Simulation summary

- subsurface interstitial N under the Si-terminated ZrSi2(021) surface, axes c < a < b, the most weakly bound atom of an adsorbed layer of 4.9 N atoms/nm² (3 per cell), with the others left on the surface, most stable site 2.58 to 5.16 Å deep: rev-vdW-DF2 height of N relative to the top atomic plane of the clean surface -3.98 Å, d_min(N–Si) 1.72 Å, d_min(N–Zr) 2.13 Å, nearest-neighbor N–N distance between this atom and the rest of the layer 5.68 Å, atoms-in-molecules (AIM) charge of nitrogen -2.04 e
- transition state for diffusion of N into the Mo/Si-terminated tetragonal MoSi2(110) surface, Γ_N = 9.3 nm⁻² (5 atoms per cell), only the most weakly bound adatom displaced, between the most stable site 0–2.15 Å deep and the most stable site 2.15–4.3 Å deep: rev-vdW-DF2 (remark: the layer reconstructs the surface, and other reconstructions may be lower) height of N relative to the top atomic plane of the clean surface -1.87 Å, d_min(N–Si) 1.72 Å, d_min(N–Mo) 2.24 Å, nearest-neighbor N–N distance between this atom and the rest of the layer 3.07 Å, atoms-in-molecules (AIM) charge of nitrogen -1.91 e